G0W0+BSE run on hydrogen (H) (Pa-3) finished: E_b (lowest direct exciton) = 3.372 eV, optical gap (lowest bright exciton) = 12.53 eV, index of refraction n at a wavelength of 589 nm accounting for electron-hole attraction = 1.272 [expt.: H2 (solid, P63/mmc): refractive index = 1.13 (at 514 nm, 4.4 K, parahydrogen)]
HSE06+BSE run on Be2CdZn2S5 (R3m) finished: E_b (lowest direct exciton) = 0.262 eV, optical gap (lowest bright exciton) = 2.961 eV, index of refraction n at a wavelength of 589 nm accounting for electron-hole attraction = 2.453
HSE06+BSE run on SO2 (Aea2), at 1 GPa finished: E_b (lowest direct exciton) = 3.611 eV, optical gap (lowest bright exciton) = 1.433 eV
HSE06+BSE run on K2NiF4-type barium orthoplumbate finished: E_b (lowest direct exciton) = 0.429 eV